First-principles data

[ωB97M-V//ωB97X-D3(BJ)] gas-phase protolysis MoO2(acac)2 + N2H4 → MoO2(NH2NH)(acac) + Hacac, Hacac: acetylacetone (enol), acac: acetylacetonate (remark: this method missed its lab check on activation energies; the saddle lies below the separated products): 298 K activation enthalpy for the singlet channel measured from the separated-reactant asymptote = 8.9 kJ mol⁻¹
[r2SCAN + one-dimensional multiphonon theory with HSE06 coupling] rutile SnO2, Sn-site Fe, net magnetization 3 μB (q = +1), 4 μB (q = 0) (remark: a lower electronic state was found; from an extrapolated curve; other routes probably dominate; such values missed their lab check badly, and real capture can be far faster): electron capture cross section by direct multiphonon emission at 300 K for the defect in charge state +1 = 8.3e-16 cm²
[DD-RSH-CAM] cristobalite-like GeSe2 in I-42d, tetragonal, interstitial Ag: closest silver–selenium distance, charge state +1 = 2.64 Å, closest silver–selenium distance, charge state -1 = 2.62 Å, closest silver–selenium distance, charge state -2 = 2.63 Å
[rev-vdW-DF2] a-InGaZnO4 (6.9 OH/nm²), band of the C-H stretch of CH bonded to two C and O (one mode per cell) at the reacting site after the step O-AlMe(OiPr)* + H2O → O-Al(OH)(OiPr)* + CH4 (earlier: AlMe2(OiPr) monomer binds at O-H and loses Me as CH4), simulation cell of 1.2 nm² (remark: one small patch, and a learned potential made the glass; the product may have lower forms): average length of the stretching bonds = 1.105 Å
[harmonic transition-state theory on optB88-vdW//rev-vdW-DF2] elementary step (CH3)2NNH2* → CH3N(CH2)NH2* + H* on CH2CHCH2-covered Mo(110) with 2.7 preadsorbed CH2CHCH2 per nm², A = 1.12 nm² (remark: the same calculation in rev-vdW-DF2 missed its lab check on clean surfaces' barriers; any barrier to entering the layer is left out; may be too fast, as any rise to the separated fragments isn't counted): log₁₀ of the reaction probability per gas-surface collision at 300 °C, without blocking by the layer = -0.2
[HSE06 ΔSCF on r2SCAN geometries] amorphous oxide of In and Zn in the atomic ratio 2:1, O atom (neighbours Zn at 1.94 Å (which has 4 O), Zn at 1.95 Å (4 O), In at 2.01 Å (5 O); 2.44 Å from the defect) at an O vacancy holding two H (charge 0; as two H on metals; the missing O was bonded to 1 In and 2 Zn; nearest metals Zn at 2.0 Å, In at 2.1 Å, Zn at 2.3 Å, In at 3.4 Å and In at 3.4 Å) (remark: not checked against measurements; a learned potential made the glass): O 1s core-level shift (CLS) from the mean O binding energy in the pristine film = -0.28 eV
[r2SCAN+rVV10//rev-vdW-DF2] CH3 adsorbed on Ni-terminated δ-Ni2Si(100) (axes b < a < c) precovered with 22.9 Ni per nm², A = 1.05 nm² (remark: the same calculation in rev-vdW-DF2 missed its lab check on clean surfaces; may include the slab's own magnetism): ΔE_ads (negative for stable adsorption) = -2.23 eV, adsorption energy difference from the bare surface (positive if weaker) = -0.08 eV
[r2SCAN+rVV10] clean CoSi2(111) with the surface stacking sequence Si/Co/Si, Cl atom (bonded to W, and to Si of the surface; one of 2 alike) of intact adsorbed WOCl4, surface coverage 0.91 nm⁻² (remark: partly dissociated, with a bond stretched by over 18%; at best metastable, as a reacted form is lower): Cl-W bond distance = 2.49 Å, adsorbate–surface Cl–Si bond length = 2.38 Å, z coordinate relative to the highest non-hydrogen atom of the slab without adsorbate = 2.1 Å
[HSE06] a Si vacancy near the interface of Al2O3 on Si(001), 1.8 Å into the Si from interface 2, the lower (001) face of Si against Al2O3, at a site bonded to 4 Si (remark: one site in one model; a nearby site is lower; a lower state of another sort isn't counted; the defect moves or rebonds away from this site; includes a wider rearrangement of the stack; the carrier is trapped on other atoms nearby; this method missed its lab check; includes rebonding): mass-weighted displacement ΔQ between charge states 0 and -1 = 15.7 amu^½ Å
[r2SCAN] HfZrO4 in Pc, Y on Zr's site, net spin 1 μB at charge 0 and 0 μB at charge -1 (remark: the same atoms are lower as another defect; such values missed their lab check): effective vibrational energy ħΩ of the charge 0 state along the 0/-1 configuration coordinate = 21 meV, E_rel (q = -1, from the q = 0 geometry) = 0.87 eV, Huang–Rhys factor in charge state -1, starting from the geometry of charge state 0 = 23, effective vibrational energy ħΩ of the charge -1 state along the 0/-1 configuration coordinate = 30 meV, luminescence band width at 0 K for capture of an electron by the defect with charge 0 = 0.52 eV
[RPBE//rev-vdW-DF2] reaction Hf(CH3O)(MeCp)2(NH)* → Hf(MeCp)2(NH)* + CH3O* on Hf/N-terminated HfN(100) (remark: this method puts whole depositions too far uphill; an adsorbate's ring lies on the surface, and has nearly left its metal): reaction energy at infinite separation of the adsorbed species = -0.43 eV
[r2SCAN on r2SCAN+rVV10 geometries] bare Cu(111), Si atom (bonded to 2 O and 2 C) of intact adsorbed SiMe2(OMe)2, coverage 1.14 per nm²: Q_Bader of Si (ground state) = 2.99 e